overlayer of NH3 on Si-terminated HfSi(210) (b < c < a setting), surface cell area 1.07 nm² by r2SCAN+rVV10//rev-vdW-DF2 (remark: not checked against measurements) => average chemisorption or physisorption energy per adsorbate at 6.5 per nm², negative if bound -0.85 eV, average chemisorption or physisorption energy per adsorbate at 7.5 per nm², negative if bound -0.77 eV
adlayer of iPr-dad on Al/Co-terminated CoAl(110), 1.6 nm² cell, iPr-dad: 1,4-diisopropyl-1,4-diazabutadiene by r2SCAN+rVV10//rev-vdW-DF2 (remark: not checked against measurements; a forced packing, past saturation; the energy of spin polarization is rev-vdW-DF2's; the slab's lower magnetic state isn't used) => average chemisorption or physisorption energy per adsorbate at 2.5 per nm², negative if bound -2.25 eV
1,3-CHD/Ir(111), 1.61 nm² cell, chd: 1,3-cyclohexadiene by RPBE//rev-vdW-DF2 (remark: not checked against measurements) => average chemisorption or physisorption energy per adsorbate at 0.6 per nm², negative if bound -0.86 eV, average chemisorption or physisorption energy per adsorbate at 1.2 per nm², negative if bound -0.77 eV, average chemisorption or physisorption energy per adsorbate at 1.9 per nm², negative if bound -0.67 eV, average chemisorption or physisorption energy per adsorbate at 2.5 per nm², negative if bound -0.55 eV
adlayer of iPr-dad on Si-terminated NiSi2(111), 1.54 nm² cell, iPr-dad: 1,4-diisopropyl-1,4-diazabutadiene by rev-vdW-DF2 (remark: not checked against measurements) => average chemisorption or physisorption energy per adsorbate at 0.7 per nm², negative if bound -2.68 eV, average chemisorption or physisorption energy per adsorbate at 1.3 per nm², negative if bound -2.75 eV, average chemisorption or physisorption energy per adsorbate at 2.0 per nm², negative if bound -2.01 eV
adsorbed CH3 on the Al/Ir-terminated (110) surface of IrAl, surface cell area 1.02 nm² by r2SCAN+rVV10//rev-vdW-DF2 (remark: not checked against measurements; the surface itself rearranges; at best metastable in rev-vdW-DF2; a forced packing, past saturation) => average chemisorption or physisorption energy per adsorbate at 13.7 per nm², negative if bound -0.89 eV
CO overlayer on Rh(211), surface cell area 1.07 nm² by rev-vdW-DF2 (remark: a forced packing, past saturation) => average chemisorption or physisorption energy per adsorbate at 16.9 per nm², negative if bound -1.29 eV
1,3-CHD/Ru(10-11), 0.93 nm² cell, chd: 1,3-cyclohexadiene by RPBE//rev-vdW-DF2 (remark: not checked against measurements; a forced packing, past saturation) => average chemisorption or physisorption energy per adsorbate at 4.3 per nm², negative if bound 0.97 eV
CO overlayer on Mo(321), surface cell area 1.11 nm² by r2SCAN+rVV10//rev-vdW-DF2 => average chemisorption or physisorption energy per adsorbate at 16.2 per nm², negative if bound -1.69 eV
an adlayer of CH3 on Si-terminated MnP-type RhSi(011) (axes b < a < c), 1.58 nm² cell by RPBE//rev-vdW-DF2 (remark: not checked against measurements; a forced packing, past saturation) => average chemisorption or physisorption energy per adsorbate at 11.4 per nm², negative if bound -1.01 eV
an adlayer of NO on Al-terminated RuAl(100), 1.07 nm² cell by optB88-vdW//rev-vdW-DF2 (remark: not checked against measurements) => average chemisorption or physisorption energy per adsorbate at 0.9 per nm², negative if bound -3.39 eV, average chemisorption or physisorption energy per adsorbate at 1.9 per nm², negative if bound -3.43 eV
adsorbed AlF on the Al/Ni-terminated (110) surface of NiAl, surface cell area 0.94 nm² by RPBE//rev-vdW-DF2 (remark: not checked against measurements; lies above a mixture of thinner and denser layers in rev-vdW-DF2) => average chemisorption or physisorption energy per adsorbate at 4.3 per nm², negative if bound -1.90 eV, average chemisorption or physisorption energy per adsorbate at 6.4 per nm², negative if bound -1.93 eV, average chemisorption or physisorption energy per adsorbate at 11.7 per nm², negative if bound -1.79 eV
adsorbed NH3 on the Si/Ti-terminated (0001) surface of Ti5Si3, surface cell area 1.44 nm² by rev-vdW-DF2 (remark: not checked against measurements; the program warned about an electronic state) => average chemisorption or physisorption energy per adsorbate at 0.7 per nm², negative if bound -1.27 eV, average chemisorption or physisorption energy per adsorbate at 2.8 per nm², negative if bound -1.11 eV, average chemisorption or physisorption energy per adsorbate at 4.2 per nm², negative if bound -1.03 eV, average chemisorption or physisorption energy per adsorbate at 5.6 per nm², negative if bound -0.94 eV
adsorbed NO on the N/Ti-terminated (100) surface of TiN, surface cell area 1.07 nm² by r2SCAN+rVV10//rev-vdW-DF2 (remark: not checked against measurements) => average chemisorption or physisorption energy per adsorbate at 16.8 per nm², negative if bound -1.27 eV
an adlayer of NO on Mo/Si-terminated tetragonal MoSi2(110), 1.25 nm² cell by optB88-vdW//rev-vdW-DF2 (remark: not checked against measurements; at best metastable in rev-vdW-DF2; lies above a mixture of thinner and denser layers in rev-vdW-DF2) => average chemisorption or physisorption energy per adsorbate at 11.2 per nm², negative if bound -1.82 eV
Mo/N-terminated β-Mo2N(001) with an adsorbed layer of CH3, surface cell area 1.08 nm² by r2SCAN+rVV10//rev-vdW-DF2 (remark: not checked against measurements; the surface itself rearranges) => average chemisorption or physisorption energy per adsorbate at 13.0 per nm², negative if bound -1.17 eV
an adlayer of atomic Zn on W(110), 1.14 nm² cell by r2SCAN+rVV10//rev-vdW-DF2 (remark: not checked against measurements; at best metastable in rev-vdW-DF2; lies above a mixture of thinner and denser layers in rev-vdW-DF2) => average chemisorption or physisorption energy per adsorbate at 14.9 per nm², negative if bound -2.28 eV
adlayer of dmbd on Ru/Si-terminated CsCl-type RuSi(110), 0.97 nm² cell, dmbd: 2,3-dimethylbutadiene by optB88-vdW//rev-vdW-DF2 (remark: not checked against measurements; a forced packing, past saturation) => average chemisorption or physisorption energy per adsorbate at 4.1 per nm², negative if bound -0.26 eV
CH3 adlayer on Al-terminated Al3Ti(110), surface cell area 1.4 nm² by rev-vdW-DF2 (remark: not checked against measurements; the surface itself rearranges; at best metastable in rev-vdW-DF2; may be far too high, as forms that rebuild the surface were set aside) => average chemisorption or physisorption energy per adsorbate at 11.4 per nm², negative if bound -1.61 eV, average chemisorption or physisorption energy per adsorbate at 12.9 per nm², negative if bound -1.46 eV, average chemisorption or physisorption energy per adsorbate at 13.6 per nm², negative if bound -1.41 eV
CH3 adlayer on the Si-terminated C49-TiSi2(021) surface (a < c < b), surface cell area 1.36 nm² by optB88-vdW//rev-vdW-DF2 (remark: not checked against measurements) => average chemisorption or physisorption energy per adsorbate at 0.7 per nm², negative if bound -2.64 eV, average chemisorption or physisorption energy per adsorbate at 3.7 per nm², negative if bound -2.50 eV, average chemisorption or physisorption energy per adsorbate at 5.2 per nm², negative if bound -2.45 eV, average chemisorption or physisorption energy per adsorbate at 7.4 per nm², negative if bound -2.37 eV, average chemisorption or physisorption energy per adsorbate at 8.8 per nm², negative if bound -2.22 eV
CO* on Si-terminated tetragonal WSi2(112), surface cell area 1.24 nm² by optB88-vdW//rev-vdW-DF2 (remark: not checked against measurements; at best metastable in rev-vdW-DF2; a forced packing, past saturation) => average chemisorption or physisorption energy per adsorbate at 12.9 per nm², negative if bound -0.31 eV
adlayer of iPr-dad on Ni/Si-terminated NiSi(111), 1.54 nm² cell, iPr-dad: 1,4-diisopropyl-1,4-diazabutadiene by rev-vdW-DF2 (remark: not checked against measurements) => average chemisorption or physisorption energy per adsorbate at 0.6 per nm², negative if bound -3.23 eV, average chemisorption or physisorption energy per adsorbate at 1.3 per nm², negative if bound -3.11 eV, average chemisorption or physisorption energy per adsorbate at 1.9 per nm², negative if bound -2.62 eV, average chemisorption or physisorption energy per adsorbate at 2.6 per nm², negative if bound -1.96 eV
adsorbed CH3 layer on Sc/Si-terminated ScSi(010) (lattice constants c < a < b), surface cell area 1.16 nm² by RPBE//rev-vdW-DF2 (remark: not checked against measurements; the surface itself rearranges; at best metastable in rev-vdW-DF2; the program warned about an electronic state) => average chemisorption or physisorption energy per adsorbate at 12.0 per nm², negative if bound -0.77 eV
CH3 overlayer on the Si-terminated (011) face of IrSi (b < a < c axis setting), surface cell area 1.57 nm² by RPBE//rev-vdW-DF2 (remark: not checked against measurements; the surface itself rearranges; a forced packing, past saturation) => average chemisorption or physisorption energy per adsorbate at 12.7 per nm², negative if bound -0.79 eV
adlayer of cod on Al-terminated θ-CuAl2(001), 1.46 nm² cell, cod: 1,5-cyclooctadiene by r2SCAN+rVV10//rev-vdW-DF2 (remark: not checked against measurements; the surface itself rearranges; a forced packing, past saturation) => average chemisorption or physisorption energy per adsorbate at 4.1 per nm², negative if bound -0.45 eV, average chemisorption or physisorption energy per adsorbate at 4.8 per nm², negative if bound 0.66 eV